DFT results

ωB97X-D3(BJ) predicts that gaseous SeH(hmds)⁻ (doublet, anion of: (bis(trimethylsilyl)amido)hydridoselenium) has a Se–H distance (center to ligand) of 1.463 angstrom, a Se–N interatomic distance of 2.586 angstrom and an angle between the Se–H and Se–N bonds of 82 °.